| Formula | System | Method | Remark | log10 of the reverse reaction rate per site in s⁻¹ at unit coverages and 300 °C |
|---|---|---|---|---|
| the reaction Rh(cod)(Cp)* + O* → Rh(cyclo[CCHCHCHCH])(cod)* + OH* on Rh(100) | cod: 1,5-cyclooctadiene | harmonic transition-state theory on RPBE//rev-vdW-DF2 | an adsorbate's ring lies on the surface, and has nearly left its metal | -5.4 |